Computed values

r2SCAN+D3(BJ) run on ordered In0.5Ga0.5S, nanosheet (remark: doubtful) finished: E_vac − E_VBM = 6.46 eV
DFT-LDA run on WSSe, nanosheet, parallel-stacked bilayer, S on top of W (remark: doubtful) finished: E_vac − E_VBM = 4.63 eV
DFT-LDA run on indium(II) sulfide (InS), nanosheet, bilayer, 180° twist, S on top of In finished: E_vac − E_VBM = 6.26 eV
rVV10 run on WSeTe, sheet, two layers, turned 180°, Te over W (remark: doubtful) finished: E_vac − E_VBM = 5.46 eV
r2SCAN+D3(BJ) run on ordered In0.5Ga0.5Se, nanosheet (remark: doubtful) finished: E_vac − E_VBM = 6.35 eV
rev-vdW-DF2 run on Bi2SeTe2, nanosheet, bilayer, 180° twist, Te on top of Se (remark: doubtful) finished: E_vac − E_VBM = 5.94 eV
HSE06@PBE run on BiSbSeTe2, nanosheet, bilayer, 180° twist, Te on top of Se (remark: doubtful) finished: E_vac − E_VBM = 5.57 eV
rev-vdW-DF2 run on tungsten(IV) oxide (WO2), nanosheet, bilayer, 180° twist, O on top of W finished: E_vac − E_VBM = 6.49 eV
PBE+D3(BJ) run on LaLuGeI2, nanosheet, bilayer, 180° twist, I on top of Ge (remark: doubtful) finished: E_vac − E_VBM = 4.33 eV
rev-vdW-DF2 run on gallium monoselenide (GaSe), nanosheet, bilayer, 180° twist, Se above a hollow site finished: E_vac − E_VBM = 5.66 eV
PBE0@PBE run on SnSSe, nanosheet, parallel-stacked bilayer, Se on top of S (remark: doubtful) finished: E_vac − E_VBM = 7.23 eV
HSE run on Zn2PBr, nanosheet, bilayer, 180° twist, Br on top of Zn (remark: doubtful) finished: E_vac − E_VBM = 4.51 eV
HSE run on dibismuth tritelluride (Bi2Te3), nanosheet, bilayer, parallel stacking, Te above subsurface Te finished: E_vac − E_VBM = 5.22 eV
optB86b-vdW run on InSe, sheet, two layers, parallel, Se over a hollow finished: E_vac − E_VBM = 5.79 eV
r²SCAN run on InTe, sheet, two layers, turned 180°, Te over In finished: E_vac − E_VBM = 5.28 eV
PBE+D3 run on BiSbSTe2, nanosheet, bilayer, one layer rotated by 180°, Te directly above Te (remark: doubtful) finished: E_vac − E_VBM = 4.99 eV